First-principles data

DFT (r2SCAN) predicts that SrAuAl (P213) has an average atomic basin volume of strontium from Bader analysis of 21.5 Å3, an average atomic basin volume of gold from Bader analysis of 43.0 Å3 and an average atomic basin volume of aluminum from Bader analysis of 15.0 Å3.
r²SCAN+rVV10 predicts that rhombohedral La7Br12Cl (R-3, No. 148) has a nearest-neighbour bond length d(La–Cl) of 2.76 Å and a nearest-neighbour bond length d(La–Br) of 3.03 Å.
DFT (r2SCAN) gives tetragonal InAuY2 (P4/mmm, No. 123) an unscreened intraband plasma energy of 4.36 eV, a minimum unscreened ħω_p over polarizations of 4.24 eV, a ħω of the lowest plasmon of 12.04 eV, a −ε_1/ε_2 at 633 nm of 0.07, a solar absorptance of an opaque sample of 44 % and a T_vis of a 10 nm film of 27 %.
DFT (r2SCAN) predicts that monoclinic WCs2O4 (C2/m, No. 12) has a formation energy of -2.4 eV per atom.
DFT (r2SCAN) predicts that Ba3Sc2Ge4O14 (C2) has a m_e* of 0.48 m₀.
DFT (r2SCAN) predicts that orthorhombic RhCuCsF6 (Imma, No. 74) has an elastic stiffness constant C44 of 1.7 GPa, an elastic stiffness constant C55 of 29.8 GPa and an elastic stiffness constant C66 of 17.8 GPa.
DFT (r2SCAN) predicts that hexagonal InHf2B (P63/mmc, No. 194) has a volume per atom of 19 Å³/atom.
r²SCAN+rVV10 gives tetragonal SnCs2Br5F (I4mm, No. 107) an in-plane (ab) hole effective mass of 0.94 m₀.
DFT (r2SCAN) gives cubic Rh6Sc2C (Fm-3m, No. 225) an electronic density of states at the Fermi level N(E_F) of 0.56 per eV per atom.
r²SCAN + SOC predicts that tetragonal Ir5Cr4V (P4/mmm, No. 123) has an anisotropy constant K of -12.5 MJ/m³ and an anisotropy energy E_ani of -2.7 meV per magnetic atom.
hybrid DFT (HSE06) predicts that orthorhombic C8H2N10O9 (Fdd2, No. 43) has a calculated min. direct gap of 3.87 eV and a calculated E_g^SOC of 3.84 eV.
DFT (r2SCAN) gives pyrochlore In2Pt2O7 a calculated lowest direct bandgap including spin-orbit interaction of 2.53 eV.